Calculated properties

- ordered W0.5Mo0.5O3 (space group Pmn21): rVV10 lowest optical phonon at the zone centre (negative if imaginary) 42.49 cm⁻¹
- MgZn2O3 (space group P3m1), Cu substituting for Zn (site 1 of 2), 1 in 8: DFT-PBEsol net spin moment of the cell 0.999 μB, largest spin moment on one atom 0.562 μB
- MgGeO3 (space group C2/m), (100) surface, 16.0 Å film: SevenNet-l3i5+D3(BJ) (machine-learned potential) surface energy 1.0 J/m2
- ordered AlAs0.5Sb0.5 (space group R3m): DFT-PBEsol (remark: without LO-TO splitting) highest zone-center phonon frequency 356 cm-1